ZrGe (F-43m); DFT-r2SCAN; total-energy difference E − E_Fm-3m 974.9 meV per atom